Computed values

| crystal | symmetry | system | method | remark | result |
|---|---|---|---|---|---|
| Sc6AlGaN2 | Fm-3m | - | HSE06 | - | DOS within ~0.2 eV of EF 0.396 states/eV per atom |
| nickel titanium | Pmma, no. 51 | on the lattice of TiPd | TM | - | DOS within ~0.2 eV of EF 1.234 states/eV per atom; mean carrier speed at the Fermi energy 2.522 10⁵ m/s |
| NiSn | Pm-3m | - | HISS | - | DOS within ~0.2 eV of EF 0.353 states/eV per atom; mean carrier speed at the Fermi energy 8.131 10⁵ m/s |
| InGaTe2 | R-3m | - | PBEsol | - | DOS within ~0.2 eV of EF 0.424 states/eV per atom; mean carrier speed at the Fermi energy 9.260 10⁵ m/s; polarization-averaged intraband plasma energy 6.589 eV; unscreened plasma energy in the basal plane 6.666 eV; ħω_p,c 6.432 eV; direction-averaged ρλ 12.11 10⁻¹⁶ Ω m² |
| BaGe2SrZn2 | P-3m1, no. 164 | - | r2SCAN | - | DOS within ~0.2 eV of EF 0.191 states/eV per atom; polarization-averaged intraband plasma energy 1.738 eV; unscreened plasma energy in the basal plane 2.025 eV; direction-averaged ρλ 75.91 10⁻¹⁶ Ω m²; resistivity–mean free path product in the basal plane 59.27 10⁻¹⁶ Ω m² |
| Ni2PtSc3 | P4/mmm, no. 123 | - | vdW-DF | - | DOS within ~0.2 eV of EF 0.631 states/eV per atom |
| HfPbSe3Te | P3m1, no. 156 | +0.8% biaxial strain in the (0001) plane | LDA | - | DOS within ~0.2 eV of EF 0.233 states/eV per atom |
| AuPdPtSn2 | P3m1, no. 156 | - | HSE06 | - | DOS within ~0.2 eV of EF 0.301 states/eV per atom; elastic constant C11 159.8 GPa; elastic constant C12 124.7 GPa; elastic constant C13 93.11 GPa; elastic constant C33 180.7 GPa; elastic constant C44 0.25 GPa |
| Ge3S3Se2Te | P3m1, no. 156 | - | LDA | - | DOS within ~0.2 eV of EF 0.358 states/eV per atom |
| Ti4C5 | I4/m | on the lattice of Ti4N5 | r2SCAN | - | DOS within ~0.2 eV of EF 0.344 states/eV per atom |
| L12 GaPt3 | Pm-3m, no. 221 | - | PBEsol | - | DOS within ~0.2 eV of EF 0.626 states/eV per atom; mean carrier speed at the Fermi energy 3.572 10⁵ m/s |
| rubidium hexafluorotungstate(V) | R-3, no. 148 | on the lattice of RbCrF6 | r2SCAN+rVV10 | doubtful: the cells may be in different spin or electronic states, so their differences needn't come from the stated change | DOS within ~0.2 eV of EF 1.833 states/eV per atom |